First-principles data

Crystal; Space group; Case; Functional; Remark; Result
tetragonal YOF; P4/nmm; O vacancy; r²SCAN with HSE06 band edges; further charges may be stable; "transition level above valence band (+2/+1) 4.11 eV; transition level below conduction band (+2/+1) 2.53 eV; transition level above valence band (+1/0) 4.60 eV; transition level below conduction band (+1/0) 2.03 eV; transition level above valence band (0/-1) 5.95 eV; transition level below conduction band (0/-1) 0.69 eV"
indium gallium zinc oxide; R3m; substitutional Pt on the In site (Pt_In); r²SCAN with HSE06 band edges; further charges may be stable; "transition level above valence band (+1/0) 2.64 eV; transition level below conduction band (+1/0) 0.37 eV"
SrMgGe; Pnma; substitutional Al on the Mg site (Al_Mg); DD-RSH-CAM; further charges may be stable; "transition level above valence band (+1/0) 0.30 eV; transition level below conduction band (+1/0) 0.00 eV"
GaAl₂Sb₃; Cc; Sb on the Ga site (Sb_Ga); HSE06; further charges may be stable; "transition level above valence band (+2/+1) 0.54 eV; transition level below conduction band (+2/+1) 1.05 eV; transition level above valence band (+1/0) 0.87 eV; transition level below conduction band (+1/0) 0.71 eV"
ScAl₇N₈; Cm; substitutional Cr on the Sc site (Cr_Sc); HSE06; -; "transition level above valence band (-1/-2) 5.20 eV; transition level below conduction band (-1/-2) 0.18 eV"
KNaS; Pnma; interstitial S (Sᵢ); DD-RSH-CAM; further charges may be stable; "transition level above valence band (+1/0) 0.50 eV; transition level below conduction band (+1/0) 4.39 eV; transition level above valence band (0/-2) 4.26 eV; transition level below conduction band (0/-2) 0.63 eV"
Ga₇Se₁₀; R32; missing Se atom (V_Se), Wyckoff position 9d at (0.59, 0, 0); HSE06; -; "transition level above valence band (0/-1) 1.59 eV; transition level below conduction band (0/-1) 0.96 eV; transition level above valence band (-1/-2) 1.90 eV; transition level below conduction band (-1/-2) 0.65 eV"
Ag₂AlBSe₄; I4̄; missing Ag atom (V_Ag), direct coordinates 0 0.5 0.25, Wyckoff symbol 2c; HSE06; -; "transition level above valence band (0/-1) 0.12 eV; transition level below conduction band (0/-1) 2.24 eV"
alpha-silicon nitride; P31c; substitutional Ba on the Si site (Ba_Si), direct coordinates 0.08 0.51 0, Wyckoff symbol 6c; HSE06; -; "transition level above valence band (0/-1) 2.81 eV; transition level below conduction band (0/-1) 3.32 eV; transition level above valence band (-1/-2) 2.85 eV; transition level below conduction band (-1/-2) 3.28 eV"
HZO; P2₁; substitutional P on the O site (P_O), at (0.43, 0.14, 0.37), Wyckoff 2a; DD-RSH-CAM; further charges may be stable; "transition level above valence band (+3/+1) 3.58 eV; transition level below conduction band (+3/+1) 3.15 eV; transition level above valence band (+1/-1) 3.97 eV; transition level below conduction band (+1/-1) 2.77 eV"
BaPd(PO₄)₂; C2/m; substitutional N on the O site (N_O), Wyckoff position 8j (0.01, 0.26, 0.31); HSE06; -; "transition level above valence band (0/-1) 2.43 eV; transition level below conduction band (0/-1) 0.17 eV"
Li₄Ca(BO₃)₂; Pnnm; substitutional Na on the Ca site (Na_Ca); HSE06; further charges may be stable; "transition level above valence band (0/-1) 0.73 eV; transition level below conduction band (0/-1) 5.95 eV"